Calculated properties

rev-vdW-DF2 predicts that 2,4-pentanedione (enol form) adsorbed on the bare (100) surface of TiN (0.86 intact molecules per nm²) has a length of the shortest adsorbate-to-surface O-Ti bond of 2.01 Å. hybrid DFT (HSE06) gives Mn replacing Si (MnSi) in 4H-SiC (4H polytype, charge 0, spin 3/2, on the hexagonal site of Si, about C3v symmetry, nucleus: C with 4 Si at 1.88 to 1.89 Å, 4.77 Å from the atom with the most spin, mean of 3 alike) (remark: may be spin-contaminated) a ¹³C hyperfine tensor eigenvalue with the smallest absolute value of 1.58 MHz, a ¹³C hyperfine tensor eigenvalue with the second-largest absolute value of 1.70 MHz, a principal ¹³C hyperfine coupling constant of largest magnitude of 2.23 MHz and a core spin-polarisation contribution to the ¹³C Fermi contact term of 0.07 MHz. ωB97M-V without VV10//ωB97X-D3(BJ) predicts that gaseous NiF(dmap) (name: (1-dimethylamino-2-propoxo)fluoronickel) has a μ of 4.92 D. PBE0-D3(BJ) on r2SCAN+rVV10 geometries gives the reaction Si-N + H2 → Si-H + H-N of one molecule with one Si-N bond in Si44N62H26 supercell representing amorphous SiN:H with 20 at% H (attack on the Si of an SiN4 unit at one 1.88 Å bond chosen for a low saddle point, leaving N shared by 3 Si at 119° and 129° to that bond) (remark: barely checked against measurements; the glass is a bond-switching model; probably about 0.2 eV too low, to judge by coupled cluster on molecules; counted from a lower form of the glass) a barrier height ΔE‡ relative to the infinitely separated molecule and glass of 1.12 eV. HSE06 (relaxed in HSE06) gives interstitial Cl in amorphous In-Ga-Zn oxide (In:Ga:Zn = 1:2:1) (at a site where it rests at charge -1 as a chloride ion, with Cl bonded to Zn at 2.30 Å, In at 2.94 Å, Fermi level at the conduction band minimum, against ½Cl2) (remark: a learned potential made the glass; not checked against measurements; one site in one model) a formation energy in charge state -1 of -0.04 eV. DFT (r2SCAN) gives a Zn atom (bonded to 4 O; 2.03 Å from the defect) at an O vacancy (charge +2; the missing O was bonded to 1 Ga and 2 Zn; nearest metals Zn at 1.9 Å, Zn at 2.0 Å, Ga at 2.2 Å, Zn at 3.3 Å and Ga at 3.5 Å) in a-InGaZnO4 (low density, 5.24 g/cc) (remark: such values missed their lab check; a learned potential made the glass) a QCC C_Q for Zn-67 of 26.9 MHz and a ηQ of 0.28. r2SCAN+rVV10 gives Cl replacing Se (ClSe) in 2H-MoSe2 a dNN(Cl–Mo) at q = 0 of 2.48 Å, a displacement of Cl from the lattice site in charge state 0 of 0.07 Å, a dNN(Cl–Mo) at q = -1 of 2.53 Å and a displacement of Cl from the lattice site in charge state -1 of 0.03 Å. LAK on r2SCAN geometries gives an O atom (bonded to 2 In, 1 Ga and 1 Zn; 3.64 Å from the defect) at interstitial H (charge -1; as H on metal; nearest metals Zn at 1.8 Å, In at 1.9 Å, Zn at 2.9 Å, Ga at 3.0 Å and Zn at 3.2 Å) in amorphous indium gallium zinc oxide with an atomic ratio of In:Ga:Zn = 1:1:2 (remark: such values missed their lab check; a learned potential made the glass; usually not the lowest form at this charge) a C_Q (e²qQ/h) of ¹⁷O of 2.53 MHz.